Simulation summary

We ran r²SCANh on CsGeBi (C2221) and found that its magnetic moment is 0.00 μB/atom.
We ran r2SCAN meta-GGA on TlPb2InSe4 (Cmmm) and found that its static dielectric constant is 83.4.
We ran DFT (PBEsol) on ScSe (P63/mmc) and found that its shear modulus is 54 GPa and its Young's modulus is 134 GPa.
When Bi(IO3)(SO4) (P21/c) is calculated with r2SCAN meta-GGA, the theoretical least direct gap is 3.32 eV.
We ran HSE06 hybrid DFT on TiIrSbO6 (P42nm) and found that its theoretical band gap is 2.14 eV.
We ran HSE06 hybrid DFT on Ta2O3Br3 (Pmmm) and found that its theoretical band gap is 1.67 eV.
When Pd4Cu2AgH3 (I4mm) (spin-orbit: if heavy) is calculated with r2SCAN meta-GGA, the logarithmic mean energy of the phonons that couple is 32.6 meV, the London penetration depth without defects in r2SCAN, with any correction for spin-orbit coupling is 43 nm, the coherence length without defects in r2SCAN, with any correction for spin-orbit coupling is 913 nm, the spread of the superconducting gap over the Fermi surface in r2SCAN, with any correction for spin-orbit coupling is 164 % and the product of λ and the phonons' mean square energy in r2SCAN, with any correction for spin-orbit coupling is 965 meV².
When Ac4AsS3 (Cmmm) is calculated with r2SCAN meta-GGA, the least plasma energy over polarisations is 4.41 eV, the ratio of the second-greatest to the greatest of the three principal plasma energies is 0.99, the share of sunlight that a flat surface absorbs is 42 %, the transmittance of daylight through a film 200 nm thick is 13 %, the plasmonic quality −ε1/ε2 at 555 nm is 0.00 and the reflectance at 555 nm is 4 %.
We ran r2SCAN meta-GGA on LiNbO3-type NiTiO3(10-14) and found that its surface energy is 1.52 J/m2.
When HfO2(1 0 1) (Pbca) is calculated with r2SCAN meta-GGA, the surface energy is 1.58 J/m2.
We ran r²SCAN+rVV10 on ordered AgGa0.5Al0.5Se2 (I-4) and found that its volume is 24.4 Å³/atom.
When BiAsO3 (R3c) is calculated with PBE0, the formation energy is -1.12 eV/atom.
When Y2ThRu6 (C2/m) is calculated with r2SCAN meta-GGA (remark: the magnetic order is undecided), the largest atomic moment is 0.35 μB, the magnetisation is 0.01 T, the size of the spin polarisation at Fermi level is 14 % and the lead of parallel spins over the best other order is -0.4 meV per magnetic atom.
When CaPbSnTe3 (Imm2) (temperature: 300) is calculated with r²SCAN+rVV10, the lattice thermal conductivity along c at 300 K by the Boltzmann equation in r2SCAN is 0.70 W/(m K).
We ran r2SCAN meta-GGA on La3Pd4 (R-3) and found that its density is 8.50 g/cm³, its energy above competing phases is 8 meV/atom, its cohesive energy is 4.88 eV/atom and its states at Fermi level is 0.60 per eV per atom.
When Mn2Si3 (P-4c2) is calculated with r2SCAN meta-GGA, the largest atomic moment is 2.45 μB, the magnetisation is 0.37 T, the size of the spin polarisation at Fermi level is 100 % and the lead of parallel spins over the best other order is 18 meV per magnetic atom.
We ran a photodiode's simulation (drift-diffusion, with HSE06's gap and AMSET on r²SCAN's bands) on CaSnO3 (Pnma) (wavelength: 193, thickness: 2000, diameter: 80, bias: 5, gap: HSE06, bands: semilocal) and found that its photodiode bandwidth is 4.65 GHz, its quantum efficiency at 193 nm is 100 %, its bandwidth-efficiency product is 4.65 GHz and its saturation current density is 529.4 A/cm².
When rock-salt SrTe (Fm-3m) is calculated with strained cells' stresses (r²SCAN+rVV10), the longitudinal modulus, as AMSET was given it is 68 GPa.
When Li2TaO3 (Immm) is calculated with r²SCAN+rVV10, the least plasma energy over polarisations is 0.89 eV, the ratio of the second-greatest to the greatest of the three principal plasma energies is 0.60, the share of sunlight that a flat surface absorbs is 54 %, the transmittance of daylight through a film 10 nm thick is 98 %, the plasmonic quality −ε1/ε2 at 633 nm is 0.17 and the reflectance at 633 nm is 35 %.
When ordered Mg0.75Zn0.25O (Pm-3m) (temperature: 300) is calculated with Boltzmann equation in PET-MAD, on a structure that the potential relaxed and DFT didn't, the mean lattice thermal conductivity at 300 K by the Boltzmann equation in a learned potential is 19.29 W/(m K), the lattice thermal conductivity in its best direction at 300 K by the Boltzmann equation in a learned potential is 19.29 W/(m K), the lattice thermal conductivity in its worst direction at 300 K by the Boltzmann equation in a learned potential is 19.29 W/(m K), the ratio of the best direction's lattice thermal conductivity to the worst's at 300 K by the Boltzmann equation in a learned potential is 1.00, the mean lattice thermal conductivity with one isotope of each element at 300 K by the Boltzmann equation in a learned potential is 20.03 W/(m K) and the mean width of the phonons, as a share of their frequency, at 300 K by the Boltzmann equation in a learned potential is 1.68 %.
When Ti4Be5Si3 (Pmn21) is calculated with r2SCAN meta-GGA, the resistivity at 300 K of a square wire 8 nm wide in r2SCAN, with any correction for spin-orbit coupling is 22.9 μΩ cm, the Drude lifetime of the electrons at 300 K in r2SCAN, with any correction for spin-orbit coupling is 16.9 fs, the phonon-limited resistivity at 77 K by Ziman's formula in r2SCAN, with any correction for spin-orbit coupling is 1.91 μΩ cm, the plasma energy in r2SCAN, with any correction for spin-orbit coupling is 3.24 eV, the rise of the phonon-limited resistivity with temperature at 300 K is 0.448 % per K and the ratio of the highest to the lowest resistivity by direction in r2SCAN, with any correction for spin-orbit coupling is 2.93.
We ran r2SCAN meta-GGA on Li3CuZn2Ge2 (P-4m2) and found that its magnetic moment is 0.00 μB/atom.
When Zr8O15(0 0 1) (P1) is calculated with r2SCAN meta-GGA, the surface energy is 1.10 J/m2.
We ran r2SCAN meta-GGA on YMnGa (Imma) and found that its theoretical band gap is 0.00 eV.
We ran r²SCAN+rVV10 with the gap of HSE06, with independent particles on MoSi2N4 (P6_3/mmc) and found that its highest principal refractive index at 1550 nm is 2.89.
We ran perturbation theory (r²SCAN) on Cu3TaTe2Se2 (F-43m) (temperature: 900, bands: hse06, carriers: electrons, doping: 19) and found that its electronic permittivity, as AMSET was given it is 7.6.
We ran r2SCAN meta-GGA on SrCu2Al2Si (Cmmm) and found that its phonon-limited resistivity at 300 K along the best direction in r2SCAN is 12.93 μΩ cm, its ratio of the highest to the lowest resistivity by direction in r2SCAN is 1.43, its phonon-limited resistivity at 77 K by Ziman's formula in r2SCAN is 2.03 μΩ cm, its rise of the phonon-limited resistivity with temperature at 300 K in r2SCAN is 0.376 % per K, its Drude lifetime of the electrons at 300 K in r2SCAN is 12.8 fs and its plasma energy in r2SCAN is 5.11 eV.
When Mg3HgCd2Sb12 (C2) (temperature: 300) is calculated with r²SCAN+rVV10, the lattice thermal conductivity in its best direction at 300 K by the Boltzmann equation in r2SCAN is 1.25 W/(m K), the mean lattice thermal conductivity with one isotope of each element at 300 K by the Boltzmann equation in r2SCAN is 1.05 W/(m K), the share of the heat-carrying phonons' scattering that is by four-phonon collisions at 300 K by the Boltzmann equation in r2SCAN is 20.5 %, the free path beyond which half of the heat is carried at 300 K by the Boltzmann equation in r2SCAN is 29.2 nm, the lattice thermal conductivity along a at 300 K by the Boltzmann equation in r2SCAN is 0.88 W/(m K) and the lattice thermal conductivity along b at 300 K by the Boltzmann equation in r2SCAN is 1.09 W/(m K).
We ran linear response in r²SCAN on Cu7Be6 (I4/mmm) and found that its electron-phonon coupling λ is 0.31.
We ran r2SCAN meta-GGA on V2Fe6Co (I4/mmm) and found that its largest atomic moment is 2.97 μB, its magnetisation is 1.48 T and its size of the spin polarisation at Fermi level is 6 %.
When SrLa2Se2S2 (I2_12_12_1) (gap: HSE06, wavelength: 248, period: 100, width: 30, height: 140) is calculated with Meep, on r²SCAN with the gap of HSE06, the wire-grid extinction ratio at 248 nm is 58.6 dB and the wire-grid transmittance at 248 nm is 43 %.
When TiRu2Be (Fm-3m) is calculated with r2SCAN meta-GGA, the density is 8.48 g/cm³, the energy above competing phases is 168 meV/atom, the cohesive energy is 5.70 eV/atom and the states at Fermi level is 1.13 per eV per atom.